DFT results

According to hybrid DFT (HSE06), a 2D sheet of As₃Se₄ has an E_vac − E_F of 4.44 eV.
According to DFT (LDA), the (11-20) surface of SnSi3CGe3 in R3m (7.6 Å film) has an E_vac − E_F of 4.72 eV.
According to DFT (r2SCAN), the (100) face of SrAg₃Ga in I4mm (t_film = 4.7 Å) has an E_vac − E_F of 3.42 eV.
At the hybrid DFT (HSE06) level, the (010) face of CaPdGe in P2₁/c (t_film = 5.7 Å) shows an E_vac − E_F of 3.57 eV.